rhombohedral BiAlO3 (R3c), -1% equibiaxial strain in (10-10)
functional: r2SCAN meta-GGA
ΔE vs. the undeformed cell: 2.061 meV per atom
mean in-plane stress σ∥ (positive = tensile): -2.695 GPa